First-principles data

We ran r2SCAN+U on NiO6PtTl2 [C2/m, #12] and found that its sizes of spin moments (with spin-orbit coupling, Ni) is 1.67 μB.
When PdTe2V [Pmna, #53] is calculated with r2SCAN+rVV10, the sizes of spin moments (with spin-orbit coupling, V) is 2.00 μB.
We ran r²SCAN on Li3NpS6Ti2 [P-1, #2] and found that its sizes of spin moments (with spin-orbit coupling, Np) is 3.21 μB, its sizes of spin moments (with spin-orbit coupling, Ti) is 0.89 μB and its net spin moment (with spin-orbit coupling) is 5.87 μB per formula unit.
When Cl6I2Pu [C2/c, #15] is calculated with r2SCAN+rVV10, the sizes of spin moments (with spin-orbit coupling, Pu) is 3.68 μB and the net spin moment (with spin-orbit coupling) is 3.88 μB per formula unit.
We ran r2SCAN+rVV10 on FrGdS2 [R-3m] and found that its sizes of spin moments (with spin-orbit coupling, Gd) is 6.94 μB.
We ran r²SCAN on CuMgO4Pt [Imma, #74] and found that its sizes of spin moments (with spin-orbit coupling, Cu) is 0.59 μB.
We ran r2SCAN+rVV10 on NiH4I2O10·6H2O [P2_1/c, #14] and found that its sizes of spin moments (with spin-orbit coupling, Ni) is 1.70 μB and its net spin moment (with spin-orbit coupling) is 2.00 μB per formula unit.
When CeNp3O8 [Cmmm, #65] is calculated with r²SCAN, the sizes of spin moments (with spin-orbit coupling, Ce) is 0.19 μB, the sizes of spin moments (with spin-orbit coupling, Np) is 2.51 μB and the net spin moment (with spin-orbit coupling) is 8.59 μB per formula unit.
When MnNi2AuN [P4/mmm] is calculated with r²SCAN, the sizes of spin moments (with spin-orbit coupling, Mn) is 3.28 μB.
When IrO6Ra2Rb [P2_1/c, #14] is calculated with r²SCAN, the sizes of spin moments (with spin-orbit coupling, Ir) is 0.69 μB.
When F11Np2Th [Ibam, #72] is calculated with r2SCAN+U, the sizes of spin moments (with spin-orbit coupling, Np) is 2.87 μB and the net spin moment (with spin-orbit coupling) is 6.74 μB per formula unit.
When Pa2Se5Tl2 [Cmce, #64] is calculated with r2SCAN+rVV10, the sizes of spin moments (with spin-orbit coupling, Pa) is 0.74 μB.
We ran r²SCAN on MgZrNiPt [F-43m] and found that its sizes of spin moments (with spin-orbit coupling, Ni) is 0.51 μB.
We ran r²SCAN on FeSn2Y2 [C2/m, #12] and found that its sizes of spin moments (with spin-orbit coupling, Fe) is 2.75 μB.
We ran r2SCAN+U on FeCm3O6 [Cmc2_1, #36] and found that its sizes of spin moments (with spin-orbit coupling, Fe) is 3.70 μB and its sizes of spin moments (with spin-orbit coupling, Cm) is 6.14 μB.
We ran r²SCAN on Ir4MgYZr2 [R-3m, #166] and found that its sizes of spin moments (with spin-orbit coupling, Ir) is 0.22 μB and its net spin moment (with spin-orbit coupling) is 0.71 μB per formula unit.
We ran r2SCAN+U on CrMoNpO6 [P-31c, #163] and found that its sizes of spin moments (with spin-orbit coupling, Cr) is 2.39 μB, its sizes of spin moments (with spin-orbit coupling, Np) is 1.35 μB, its sizes of spin moments (with spin-orbit coupling, Mo) is 1.73 μB and its net spin moment (with spin-orbit coupling) is 6.92 μB per formula unit.
We ran r2SCAN+rVV10 on Mn2PtS6 [C2/m, #12] and found that its sizes of spin moments (with spin-orbit coupling, Mn) is 3.02 μB.
We ran r2SCAN+rVV10 on CsNaTe3V [Cmcm, #63] and found that its sizes of spin moments (with spin-orbit coupling, V) is 1.40 μB.
We ran r2SCAN+rVV10 on MnTeY3 [P2_1/m, #11] and found that its sizes of spin moments (with spin-orbit coupling, Mn) is 3.53 μB.
When Cu6IO8Sc [Fm-3m, #225] is calculated with r²SCAN, the sizes of spin moments (with spin-orbit coupling, Cu) is 0.45 μB and the net spin moment (with spin-orbit coupling) is 3.99 μB per formula unit.
We ran r²SCAN on Ce3HfLi3S8 [R-3m, #166] and found that its sizes of spin moments (with spin-orbit coupling, Ce) is 0.98 μB.
We ran r2SCAN+U on LaNpF6 [Amm2] and found that its sizes of spin moments (with spin-orbit coupling, Np) is 3.39 μB and its net spin moment (with spin-orbit coupling) is 3.88 μB per formula unit.
When Ba2Ir3RhSb4 [P-4m2, #115] is calculated with r²SCAN, the sizes of spin moments (with spin-orbit coupling, Rh) is 0.32 μB and the net spin moment (with spin-orbit coupling) is 0.58 μB per formula unit.
When Cs2NpO4 [I4/mmm, #139] is calculated with r²SCAN, the sizes of spin moments (with spin-orbit coupling, Np) is 0.88 μB.
We ran r²SCAN on MnAg4Au4 [I4/mmm] and found that its sizes of spin moments (with spin-orbit coupling, Mn) is 4.36 μB.
When Br2I4K2Tc [C2/m, #12] is calculated with r2SCAN+rVV10, the sizes of spin moments (with spin-orbit coupling, Tc) is 2.20 μB.
We ran r²SCAN on Nb2SnTi [P4_2/mmc, #131] and found that its sizes of spin moments (with spin-orbit coupling, Ti) is 0.69 μB and its net spin moment (with spin-orbit coupling) is 1.18 μB per formula unit.
When AcFeIrO6 [P312, #149] is calculated with r2SCAN+U, the sizes of spin moments (with spin-orbit coupling, Fe) is 3.93 μB and the sizes of spin moments (with spin-orbit coupling, Ir) is 1.06 μB.
We ran r2SCAN+rVV10 on Ag2AuBr6Pd [P1, #1] and found that its sizes of spin moments (with spin-orbit coupling, Au) is 0.32 μB.
When F6Hg2TcTl [P2_1/m, #11] is calculated with r2SCAN+rVV10, the sizes of spin moments (with spin-orbit coupling, Tc) is 1.69 μB.
We ran r2SCAN+U on FeIrLi3O5 [P-1, #2] and found that its sizes of spin moments (with spin-orbit coupling, Fe) is 3.90 μB.